Task: estimate the r2SCAN+rVV10 result for HNMe2 adsorbed on Ge(111), with one H on each top Ge atom (molecular adsorption, coverage 0.80 nm⁻²).
Answer: shortest nonbonded distance from adsorbate N to surface H 2.62 Å

Q: What does harmonic transition-state theory on rev-vdW-DF2 give for the dissociation of adsorbed SiCl4 into adsorbed SiCl3 and adsorbed Cl on the Si-terminated (110) surface of Mo3Si precovered with 7.4 Cl per nm² (1.35 nm² surface supercell) (remark: this method missed its lab check on clean surfaces' barriers; the layer rearranges into a higher form than its reference, and a lower one may exist; may be too fast, as any rise to the separated fragments isn't counted)?
A: The log10 of the forward rate constant in s⁻¹ (200 °C) is -6.5, the log10 of the forward rate constant in s⁻¹ (300 °C) is -3.4, the log10 of the forward rate constant in s⁻¹ (400 °C) is -1.1 and the log10 of the reaction probability per collision from the gas (300 °C, if the layer doesn't block it) is -16.5.

Q: What does r²SCAN give for a manganese-on-iridium substitution in AlIr (Pm-3m)?
A: The Bader charge of Mn is -1.15 e, the magnetic moment of Mn is 0 μB, the relaxation volume is -3.9 Å³, the shortest Mn-Al distance is 2.51 Å and the shortest Mn-Ir distance is 3.01 Å.

Task: estimate the r²SCAN result for a germanium-on-nitrogen substitution in Nb2N (P-31m) (lowest-energy inequivalent site).
Answer: Bader charge of Ge -1.35 e, magnetic moment of Ge 0 μB, relaxation volume 16.6 Å³, shortest Ge-Nb distance 2.41 Å and shortest Ge-N distance 3.13 Å

Task: estimate the TASK on r2SCAN geometries result for chlorine-doped rutile GeO2 (P42/mnm), 3.12% O-site substitution, 2.2×10²¹ cm⁻³ (periodic neutral impurities, r2SCAN lattice of the undoped host, spin-orbit coupling neglected) (remark: the same calculation in HSE06 missed its lab check).
Answer: Fermi level above the valence band edge 4.711 eV, rise of the absorption edge 1.644 eV, optical effective mass of the electrons 0.620 m_e and unscreened plasma energy 2.23 eV

Q: What does r2SCAN+rVV10 give for 2D α-In2Se3-like AlInSe2Te with the bottom-to-top atomic sequence Se-Al-Te-In-Se (reference: polar form with bottom tetrahedral metal, reversed-polarization form at its own equilibrium lattice constant) (remark: not checked against measurements)?
A: The energy relative to the polar form is -31.94 meV per 5-atom cell.

Task: estimate the LAK on r2SCAN geometries result for a Zn atom (bonded to 4 O; 3.10 Å from the defect) at an O vacancy holding one H (charge +1; as H on metal; the missing O was bonded to 1 In, 1 Ga and 1 Zn; nearest metals Ga at 2.1 Å, Zn at 2.1 Å, In at 2.7 Å, Ga at 2.7 Å and Zn at 3.1 Å) in amorphous In-Ga-Zn-O (In:Ga:Zn = 1:4:1) (remark: such values missed their lab check; a learned potential made the glass).
Answer: quadrupole coupling C_Q of ⁶⁷Zn -11.3 MHz

Task: estimate the PBEsol on HSE06 geometries result for a boron-on-magnesium substitution paired with a scandium-on-magnesium substitution in MgO (spin-1/2 center with charge -1, near-Cs symmetry).
Answer: net spin on all the B atoms 0.52 electrons, net spin on all the Mg atoms 0.08 electrons, net spin on all the O atoms 0.24 electrons and net spin on all the Sc atoms 0.16 electrons

Q: What does RPBE ΔSCF on r2SCAN+rVV10 geometries give for a C atom (bonded to 3 H and C) of intact adsorbed butanal on adsorbate-free Co(0001) (adsorbate coverage of 1.19 per nm²) (remark: its lab check passed, but had no case like this; the hole is probably overscreened in this small cell; a charge-transfer final state, so the main line may lie higher)?
A: The core-level C 1s binding energy (from the Fermi level, calibrated to one measured line) is 285.46 eV.

Task: estimate the HSE result for Mg on Al's site in alpha-Al2O3 (R-3c) (net spin 2 μB at charge +1 and 1 μB at charge 0) (remark: such energies were too low in their lab check).
Answer: vertical emission energy if radiative (electron capture at charge +1) 6.32 eV and vertical photoionization energy (hole release from charge +1) 1.80 eV

Task: estimate the HSE result for C on O's site with added H near the interface of amorphous Al2O3 on amorphous InGa3Zn2O8 (1.0 Å into the amorphous InGa3Zn2O8 from interface 1) (remark: one site in one model; includes a wider rearrangement of the stack; the passivant doesn't stay bonded at the defect; not checked against measurements).
Answer: binding energy (positive if bound) relative to a free H atom (charge +1 before and after) 2.80 eV

Task: estimate the GGA-PBEsol result for Ta replacing Si at the (113) twin boundary in C54-phase TiSi2 (solute coverage of one atom per 0.72 nm², a < b < c setting) (remark: not checked against measurements; the fracture surfaces are metastable).
Answer: Rice-Wang change in the work of separation per solute atom (negative if embrittling) (solute left where the cleavage finds it) 1.04 eV